DFT results

| crystal | symmetry | method | remark | result |
|---|---|---|---|---|
| AgC3Ti4 | P63/mmc, #194 | SevenNet-l3i5 (machine-learned potential) | - | C44 65.20 GPa; VRH Poisson's ratio 0.278 |
| Ca3Ge2In3Ir | P-62m, #189 | PET-OMAD-S (machine-learned potential) | - | C44 51.79 GPa; VRH Poisson's ratio 0.255; polycrystalline longitudinal elastic wave velocity vl 4.146 km s⁻¹; shear sound speed (polycrystalline) 2.378 km s⁻¹; elastic Debye temperature θD 279.6 K |
| AgLaO2 | R-3m, #166 | SevenNet-0 (machine-learned potential) | - | C44 10.34 GPa; VRH Poisson's ratio 0.380 |
| Ge2IrMo2Ni | P-4m2, #115 | MACE-MPA-0 (machine-learned potential) | doubtful: the cell is unstable against strain in DFT | C44 39.36 GPa; VRH Poisson's ratio 0.436 |
| Ba4Bi4GaIn3 | P3m1, #156 | PET-MAD-S 1.6 (machine-learned potential) | - | C44 22.80 GPa; ω_max(Γ) of the simulation cell 136.5 cm⁻¹; ΔE_mix vs. P3m1 BaGaBi and P3m1 BaInBi 2.330 meV atom⁻¹; VRH Poisson's ratio 0.305; polycrystalline longitudinal elastic wave velocity vl 2.770 km s⁻¹; shear sound speed (polycrystalline) 1.468 km s⁻¹ |
| SrCa2Zn3 | P4/mmm | MACE-MPA-0 (machine-learned potential) | - | C44 20.94 GPa; VRH Poisson's ratio 0.216; polycrystalline longitudinal elastic wave velocity vl 3.724 km s⁻¹; shear sound speed (polycrystalline) 2.242 km s⁻¹; elastic Debye temperature θD 246.8 K |
| TiY8 | I4/mmm, #139 | PET-MAD-S 1.6 (machine-learned potential) | - | C44 22.38 GPa; VRH Poisson's ratio 0.354; polycrystalline longitudinal elastic wave velocity vl 3.518 km s⁻¹; shear sound speed (polycrystalline) 1.673 km s⁻¹; elastic Debye temperature θD 178.0 K |
| IrPt4Sc5 | P4/mmm, #123 | PET-OMat-S (machine-learned potential) | doubtful: the cell is unstable against strain in DFT | C44 59.68 GPa; VRH Poisson's ratio 0.366; polycrystalline longitudinal elastic wave velocity vl 4.147 km s⁻¹; shear sound speed (polycrystalline) 1.905 km s⁻¹; elastic Debye temperature θD 244.8 K |